compound; symmetry; case; method; result; experiment
B1 yttrium antimonide; -; (001) facet, film 18.6 angstroms in thickness; PET-OMAD-S (machine-learned potential); surface formation energy 0.62 J/m^2; -
cubic BN (boron nitride); F-43m; -; DFT-LDA; bulk modulus 394 GPa; bulk modulus 370 GPa (cubic)